DFT results

[sX-LDA] Cs2HfBr5I (I4mm, No. 107), -2% biaxial strain in the (110) plane: calculated direct band gap = 3.216 eV
[GGA-PBEsol] Ir21B6Sn2 (Fm-3m, No. 225), at 10 GPa: calculated VBM–CBM gap = 0.0 eV